First-principles data

| compound | space group | case | theory | result |
|---|---|---|---|---|
| 3C-SiC | - | - | DFT (LDA) | largest normal-mode wavenumber at the simulation cell's Brillouin-zone center 830.5 cm-1 |
| LuYIr6BC3 | P-6m2 | - | SevenNet-l3i5 (machine-learned potential) | largest normal-mode wavenumber at the simulation cell's Brillouin-zone center 697.2 cm-1 |
| monoclinic ordered Al1.5Ga0.5O3 | No. 8 | - | SevenNet-0 (machine-learned potential) | largest normal-mode wavenumber at the simulation cell's Brillouin-zone center 777.1 cm-1; alloy formation enthalpy from the C2/m parent compounds Ga2O3 and Al2O3 4.819 meV per atom |
| ordered Ta0.25Nb0.75S2 | - | sheet | PET-OMat-S (machine-learned potential) | largest normal-mode wavenumber at the simulation cell's Brillouin-zone center 373.9 cm-1 |
| cubic MgIn2S4 | No. 227 | - | PET-MAD-S 1.6 (machine-learned potential) | largest normal-mode wavenumber at the simulation cell's Brillouin-zone center 358.4 cm-1 |
| rhombohedral ordered Al0.25Ga0.75As0.75P0.25 | No. 160 | - | DFT (PBEsol) | largest normal-mode wavenumber at the simulation cell's Brillouin-zone center 403.7 cm-1; alloy formation enthalpy from the P-43m parent compounds AlGa3P4 and AlGa3As4 5.729 meV per atom |
| orthorhombic CsRbSnClI5 | No. 44 | - | MACE-MPA-0 (machine-learned potential) | largest normal-mode wavenumber at the simulation cell's Brillouin-zone center 245.2 cm-1 |
| cubic TlCl | No. 225 | - | DFT (PBE) | largest normal-mode wavenumber at the simulation cell's Brillouin-zone center 58.74 cm-1 |